{"compound": "B2 CoFe", "system": "(110)-plane biaxial strain: -2.4%", "measured": "unstrained CoFe (phase not stated): band gap = 0 eV (metallic, no gap)", "method": "HISS", "calculated band gap [eV]": 0.0}
{"compound": "Zn2CdHgS3Se", "space_group": "#38", "system": "(100)-plane biaxial strain: +2.25%", "method": "LDA", "calculated band gap [eV]": 0.4}
{"compound": "WNi3", "space_group": "#223", "method": "GGA-PBEsol", "calculated band gap [eV]": 0.0}
{"compound": "Hf2PtS6", "space_group": "P-3m1", "system": "+1% uniaxial strain along [11-20]", "method": "LDA", "calculated band gap [eV]": 0.7}
{"compound": "ScNbAl4", "space_group": "F-43m", "method": "optB88-vdW", "calculated band gap [eV]": 0.0}
{"compound": "ScInN2", "space_group": "#129", "method": "HSE", "calculated band gap [eV]": 1.6}
{"compound": "B2Al2NAsP2", "space_group": "#5", "method": "SCAN", "calculated band gap [eV]": 0.5}
{"compound": "CN", "space_group": "#58", "method": "mBEEF", "calculated band gap [eV]": 4.2}